DFT results

| Formula | Space group | Case | measured | Method | Remark | Result |
|---|---|---|---|---|---|---|
| MgAg₃Al₂ | #164 | NM calculation | - | r2SCAN | - | formation energy from the elements -0.08 eV per atom |
| B3 BeTe | - | - | smallest direct gap = 4.2 eV, band gap = 2.8 eV (zinc blende, 300 K, indirect, optical reflection), density = 5.09 g/cm³ | HSE06 | - | calculated lowest direct bandgap 4.47 eV; bandgap calculated with spin–orbit coupling (SOC) 2.35 eV; ρ 5.07 g/cc; energy above the convex hull of competing phases -500 meV atom⁻¹ |
| Cu₂Co₉O₁₁ | #164 | - | - | r2SCAN+U | the magnetic order is undecided | largest atom-resolved magnetic moment 2.61 μB; magnetization 0.00 T; magnitude of the spin polarisation of the Fermi-level density of states 0.0 %; E(lowest non-FM order) − E(FM) -39 meV per magnetic atom |
| rutile MnF₂ | - | - | band gap = 9.0 eV (rutile) | G₀W₀@HSE06 | - | smallest direct QP gap between same-spin bands from one-shot GW on HSE06 7.24 eV; exchange splitting of the conduction band minimum from G0W0 on top of HSE06 0.00 eV; G0W0 quasiparticle band gap with an HSE06 starting point 7.22 eV; valence band edge spin splitting (HSE06+G0W0) 0.00 eV |
| CdBeCrF₄ | #85 | - | - | r2SCAN+U | - | formation energy from the elements -2.53 eV per atom |
| Cs2SrCaBr6 | I4/m | - | - | HSE06 | - | calculated energy band gap 5.77 eV |
| Ba₂HgO₂I₂ | #12 | - | - | r2SCAN | - | V/N 29.6 A^3/atom |
| Sc3Ti2Pt3C | P63/mcm | - | - | r2SCAN | - | formation energy from the elements -0.99 eV per atom |
| Th₂Pd₂Sn | #15 | - | - | r2SCAN | - | V/N 23.6 A^3/atom |
| Sr₂CrMn₂P₃ | #156 | - | - | r2SCAN | - | magnetic moment per atom 0.00 Bohr magnetons per atom |
| K₂Na₂ZnAs₂ | #166 | - | - | r2SCAN | - | ρ 2.52 g/cc; energy above the convex hull of competing phases 32 meV atom⁻¹; cohesion energy 2.13 eV per atom |
| MnRuAl | Cmmm | - | - | PBE | - | formation energy from the elements -0.38 eV per atom |
| CaFe₂Si₂ | #139 | - | - | r2SCAN | - | ρ 4.42 g/cc; electronic DOS g(EF) 0.39 per eV per atom |
| CaBeF₄ | #141 | - | - | r2SCAN+rVV10 | - | K0 85 GPa |
| RbCrH₄ | #123 | - | - | r2SCAN | - | magnetic moment per atom 0.00 Bohr magnetons per atom |
| Ba₂Fe₂GeAs₄ | #132 | - | - | the learned potential PET-OMATPES, at its own relaxed structure and not DFT's | - | MLIP-relaxed volume 24.82 A^3/atom; formation energy from a machine learning potential at its own optimized geometries -0.530 eV per atom; machine-learned force field energy above the hull of competing phases at MLFF-optimised geometries 164 meV atom⁻¹ |